Simulation summary

wurtzite aluminium nitride (P6_3mc, hexagonal), Au_Al, charge +2, spin 1, about C3v symmetry, nucleus: N with 4 Al at 1.91 to 2.13 Å, 3.03 Å from the atom with the most spin / PBEsol on HSE06 geometries / isotropic hyperfine parameter A_iso of ¹⁴N: -0.10 MHz / nitrogen-14 anisotropic hyperfine parameter (A∥ − a)/2: -0.15 MHz / ¹⁴N quadrupole coupling constant e²qQ/h: 2.31 MHz / spin-up minus spin-down electron count in the atom's Voronoi cell: 0.015 electrons
hexagonal boron nitride, Be_B, at the measured lattice, charge 0, spin 1/2, about C2v symmetry, nucleus: N with 2 B at 1.44 Å and 1 Be at 1.58 Å, with the most spin / DD-PBE0 on HSE06 geometries / isotropic hyperfine parameter A_iso of ¹⁴N: 14.5 MHz / nitrogen-14 anisotropic hyperfine parameter (A∥ − a)/2: 24.0 MHz / ¹⁴N quadrupole coupling constant e²qQ/h: 4.67 MHz / spin-up minus spin-down electron count in the atom's Voronoi cell: 0.486 electrons